Simulation summary

- SrCu2Si [P63/mmc, no. 194]: r²SCAN E_form -0.32 eV atom⁻¹
- Ga3AlBN5 [R3m, no. 160]: r²SCAN+SOC calculated bandgap energy 2.88 eV
- Pb2SeTe [C2/m, no. 12]: GGA-PBEsol cell volume per atom 30.8 Å3/atom
- BeGaAlTe4 [I-4, no. 82]: PET-MAD-S 1.6+D3(BJ) (machine-learned potential) cell volume per atom 28.3 Å3/atom
- Cd2Zn3S3Se2 [Imm2, no. 44], under biaxial strain of +3% in the (010) plane: TASK calculated min. direct gap 2.418 eV
- GdAu2Si2 [I4/mmm, no. 139]: r²SCAN net magnetic moment μ 1.41 μ_B/atom
- Y2Pt3CuAl2 [P3m1, no. 156]: LDA E_form -1.02 eV atom⁻¹
- SrCaZn2Sn2 [P3m1]: r²SCAN (remark: doubtful: it relaxed to a cell whose proportions differ from the given one's by over 8%) E_form -0.59 eV atom⁻¹
- CsNa2BiBr6 [R3], -2.4% biaxial strain in the (0001) plane: MN15-L calculated min. direct gap 4.102 eV
- InMnGaF6 [P312, no. 149], under biaxial strain of +3% in the (0001) plane: PBEsol0 calculated bandgap energy 5.03 eV
- Cd6Si2N [Fm-3m]: r²SCAN cell volume per atom 19.3 Å3/atom
- Ba2B2S5 [P1]: r²SCAN (remark: doubtful) electron band mass 2.00 m_0
- AgIn [P21/m, no. 11]: BLYP near-Fermi-level density of states (DOS, window half-width ≈ 0.2 eV) 0.306 states/eV per atom, mean Fermi speed 10.68 10⁵ m/s, unscreened plasma energy averaged over polarisation directions 7.653 eV, orientationally averaged ρλ figure of merit 10.39 10⁻¹⁶ Ω m²
- corundum-type V2O3 [R-3c]: HSE03 largest local spin magnetic moment μ_spin 1.674 μ_B; vs measured: ordered moment 1.2 μB (for V)
- CaMg7Se8 [F-43m, no. 216]: PET-OMAD-S (machine-learned potential) bulk modulus B0 45 GPa
- SrIrZn2 [R3m, no. 160], under biaxial strain of -1.5% in the (0001) plane: r²SCAN lowest zone-center optical phonon frequency (negative if imaginary) 69.00 cm^-1